Simulation summary

monoclinic Sr6Te5Se [C2/m], at T = 600 K by r2SCAN+rVV10 → phonon frequency at 50% of cumulative κ_lat (grain size 100 nm) 55 1/cm, phonon frequency at 90% of cumulative κ_lat (grain size 100 nm) 93 1/cm
rhombohedral Nb3LaSr3O12 [R3], at T = 300 K by DFT (r2SCAN) → phonon frequency at 50% of cumulative κ_lat (grain size 100 nm) 62 1/cm, phonon frequency at 90% of cumulative κ_lat (grain size 100 nm) 201 1/cm
hexagonal WFe2Ba3O9 [P6_3mc], at T = 300 K by r2SCAN+U → phonon frequency at 50% of cumulative κ_lat (grain size 100 nm) 62 1/cm, phonon frequency at 90% of cumulative κ_lat (grain size 100 nm) 195 1/cm
olivine FePO4 [Pnma], at T = 300 K by r2SCAN+U → phonon frequency at 50% of cumulative κ_lat (grain size 100 nm) 91 1/cm, phonon frequency at 90% of cumulative κ_lat (grain size 100 nm) 212 1/cm
monoclinic CuAgSb2Se4 [C2], at T = 300 K by r2SCAN+rVV10 → phonon frequency at 50% of cumulative κ_lat (grain size 100 nm) 27 1/cm, phonon frequency at 90% of cumulative κ_lat (grain size 100 nm) 97 1/cm
monoclinic CuSmS2 [P2_1/c], at T = 300 K by DFT (r2SCAN) → phonon frequency at 50% of cumulative κ_lat (grain size 100 nm) 44 1/cm, phonon frequency at 90% of cumulative κ_lat (grain size 100 nm) 130 1/cm
tetragonal InGeSbO6 [P4_2nm], at T = 600 K by DFT (r2SCAN) → phonon frequency at 50% of cumulative κ_lat (grain size 100 nm) 111 1/cm, phonon frequency at 90% of cumulative κ_lat (grain size 100 nm) 254 1/cm
orthorhombic ZnTm2BaO5 [Pnma], at T = 600 K by DFT (r2SCAN) → phonon frequency at 50% of cumulative κ_lat (grain size 100 nm) 58 1/cm, phonon frequency at 90% of cumulative κ_lat (grain size 100 nm) 221 1/cm
defect chalcopyrite In2ZnTe4, at T = 600 K by r2SCAN+rVV10 → phonon frequency at 50% of cumulative κ_lat (grain size 100 nm) 32 1/cm, phonon frequency at 90% of cumulative κ_lat (grain size 100 nm) 59 1/cm
rhombohedral RuBa3NaO6 [R-3c], at T = 600 K by DFT (r2SCAN) → phonon frequency at 50% of cumulative κ_lat (grain size 100 nm) 56 1/cm, phonon frequency at 90% of cumulative κ_lat (grain size 100 nm) 169 1/cm
monoclinic Ni3Mo2O11Te [C2/m], at T = 300 K by r2SCAN+U → phonon frequency at 50% of cumulative κ_lat (grain size 100 nm) 64 1/cm, phonon frequency at 90% of cumulative κ_lat (grain size 100 nm) 167 1/cm
tetragonal BeCN2 [I-4m2], at T = 300 K by DFT (r2SCAN) → phonon frequency at 50% of cumulative κ_lat (grain size 100 nm) 202 1/cm, phonon frequency at 90% of cumulative κ_lat (grain size 100 nm) 361 1/cm
hexagonal CaAs [P-62m], at T = 300 K by r2SCAN+rVV10 → phonon frequency at 50% of cumulative κ_lat (grain size 100 nm) 77 1/cm, phonon frequency at 90% of cumulative κ_lat (grain size 100 nm) 168 1/cm
rhombohedral CrScSr3O6 [R-3c], at T = 300 K by r2SCAN+U → phonon frequency at 50% of cumulative κ_lat (grain size 100 nm) 117 1/cm, phonon frequency at 90% of cumulative κ_lat (grain size 100 nm) 344 1/cm
rhombohedral GaZnAsS [R3m], at T = 300 K by DFT (r2SCAN) → phonon frequency at 50% of cumulative κ_lat (grain size 100 nm) 72 1/cm, phonon frequency at 90% of cumulative κ_lat (grain size 100 nm) 125 1/cm
monoclinic CaSr5O6 [C2/m], at T = 300 K by DFT (r2SCAN) → phonon frequency at 50% of cumulative κ_lat (grain size 100 nm) 82 1/cm, phonon frequency at 90% of cumulative κ_lat (grain size 100 nm) 171 1/cm
orthorhombic InP4N7 [Pmn2_1], at T = 600 K by DFT (r2SCAN) → phonon frequency at 50% of cumulative κ_lat (grain size 100 nm) 254 1/cm, phonon frequency at 90% of cumulative κ_lat (grain size 100 nm) 532 1/cm
orthorhombic Y3NS3 [Pnma], at T = 600 K by DFT (r2SCAN) → phonon frequency at 50% of cumulative κ_lat (grain size 100 nm) 68 1/cm, phonon frequency at 90% of cumulative κ_lat (grain size 100 nm) 241 1/cm
cubic ZnLa2Se4 [Fd-3m], at T = 300 K by r2SCAN+rVV10 → phonon frequency at 50% of cumulative κ_lat (grain size 100 nm) 38 1/cm, phonon frequency at 90% of cumulative κ_lat (grain size 100 nm) 96 1/cm
rhombohedral Fe2BiYO6 [R3], at T = 300 K by r2SCAN+U → phonon frequency at 50% of cumulative κ_lat (grain size 100 nm) 60 1/cm, phonon frequency at 90% of cumulative κ_lat (grain size 100 nm) 241 1/cm
trigonal MgSiTeO6 [P-31c], at T = 300 K by DFT (r2SCAN) → phonon frequency at 50% of cumulative κ_lat (grain size 100 nm) 126 1/cm, phonon frequency at 90% of cumulative κ_lat (grain size 100 nm) 297 1/cm
hexagonal In2SrAs2 [P6_3/mmc], at T = 300 K by r2SCAN+rVV10 → phonon frequency at 50% of cumulative κ_lat (grain size 100 nm) 61 1/cm, phonon frequency at 90% of cumulative κ_lat (grain size 100 nm) 127 1/cm
La2InSbO7 [Imma], at 600 K by DFT (r2SCAN) → phonon frequency at 50% of cumulative κ_lat (grain size 100 nm) 69 1/cm, phonon frequency at 90% of cumulative κ_lat (grain size 100 nm) 261 1/cm
Ca2CoF6 [P21/c], at 300 K by r2SCAN+U → phonon frequency at 50% of cumulative κ_lat (grain size 100 nm) 64 1/cm, phonon frequency at 90% of cumulative κ_lat (grain size 100 nm) 266 1/cm